First-principles data

Within r2SCAN+rVV10, a-(Ta2O5)0.446(Bi2O3)0.268(TiO2)0.214(Nb2O5)0.071 (remark: a learned potential made the glass) is found to have an electronic dielectric constant εel of 4.73 and a static dielectric constant κ of 27.6.